DFT results

LuIr$_{4}$Au (space group F$\bar{4}$3m) by mBEEF → formation energy -0.22 eV/atom
ScTl$_{2}$InCl$_{6}$ (space group R3) by PET-OMat-S (machine-learned potential) → formation energy -1.62 eV/atom
ordered Sr$_{2.5}$Ca$_{0.5}$Ag$_{2}$Zn (space group C2/m) by SOGGA (remark: doubtful: it includes the strain energy of another functional's geometry) → formation energy -0.13 eV/atom
LaWN$_{3}$ (space group Pmc2$_{1}$) by BEEF-vdW → formation energy -0.99 eV/atom